{"formula": "Zn16PdSn15O48", "sg": "R3", "xc": "r2SCANh", "formation energy [eV per atom]": -1.70}
{"formula": "Heusler Ni2MnSi", "xc": "r2SCAN", "formation energy [eV per atom]": -0.44}
{"formula": "La2Mg16Al", "sg": "R3m", "xc": "r2SCAN", "formation energy [eV per atom]": -0.09}
{"formula": "Zn16MoSi15N32", "sg": "P1", "xc": "r2SCANh", "formation energy [eV per atom]": -0.93}
{"formula": "Ba3SiO", "sg": "P6_3cm", "xc": "HSE06", "formation energy [eV per atom]": -1.21}
{"formula": "Tm7P3S6", "sg": "P-31m", "xc": "r2SCAN+rVV10", "formation energy [eV per atom]": -2.20}
{"formula": "Ce8BiTh3O24", "sg": "P-3m1", "xc": "r2SCAN", "formation energy [eV per atom]": -3.58}
{"formula": "Fe4BSb2", "sg": "I4/mcm", "xc": "r2SCAN", "formation energy [eV per atom]": 0.03}
{"formula": "NaAl7O2N6", "sg": "P2/m", "xc": "r2SCAN", "formation energy [eV per atom]": -1.88}
{"formula": "BiInO3", "sg": "Pna21", "xc": "r2SCAN", "formation energy [eV per atom]": -1.54}
{"formula": "ordered IrTe1.5Se1.5", "sg": "P2_1", "xc": "r2SCAN+rVV10", "formation energy [eV per atom]": -0.33}
{"formula": "BiAlSnO6", "sg": "P4_2nm", "xc": "r2SCAN+rVV10", "formation energy [eV per atom]": -1.95}